Calculated properties

We ran PBE0+SOC on Ba4Zr3S10 in I4/mmm, #139 and found that its theoretical smallest direct gap is 2.193 eV. When Sc2TaCo in Imm2, #44 (biaxial ε_∥ = +1%, (010) plane) is calculated with r²SCAN+rVV10, the volume is 18.2 Å³/atom. We ran PBEsol on InGa4AlN6 in P3, #143 (under uniaxial strain of -1% in the [0001] direction) and found that its median energy of the optical transitions is 7.153 eV, its energy relative to the unstrained cell is 1.184 meV/atom and its uniaxial stress, positive in tension is -3.063 GPa. When Al5N2PAs2 in R3m, #160 is calculated with MACE-MPA-0 (machine-learned potential), the bulk modulus is 95 GPa. We ran WC on AgNi in P4/mmm, #123 and found that its net magnetic moment is 0.14 μB/atom. When CrPt4CoP in P4/mmm, #123 is calculated with r2SCAN, the density of states within about 0.2 eV of the Fermi level is 0.621 states/eV per atom, the spin polarisation near the Fermi level is 55.95 % and the largest spin moment on one atom is 3.085 μB. We ran MVS on RbAu2PSe4 in I222, #23 and found that its theoretical band gap is 1.61 eV. We ran HSE06+D3(BJ) on VSn2S6 in C2/m and found that its largest spin moment on one atom is 1.058 μB.